DFT results

According to r2SCAN, RbCdScCl6 (P-31c) has a r2SCAN gap without the coupling of 4.21 eV.